Compound, System, Method, Remark, Result
orthorhombic (Pca2_1) Hf0.5Zr0.5O2(001) ferroelectric capacitor with W(110) electrodes at zero bias, "8 cation planes thick, ordered alloy, bcc W strained to fit the film, abrupt single-domain model, polarization counted from cubic fluorite, with 1/2 O added for each outermost cation at its top interface", r2SCAN+rVV10, "not checked against measurements; such voltages were far off in lab checks, mostly with the wrong sign", "built-in voltage (top electron barrier minus bottom, at zero displacement field) -0.16 V"
"one Au atom on free-standing monolayer h-BN with a single B vacancy, at 2% biaxial tension", where it lands, r2SCAN+rVV10, this method missed its lab check, distance from the sheet's mid-plane 1.25 Å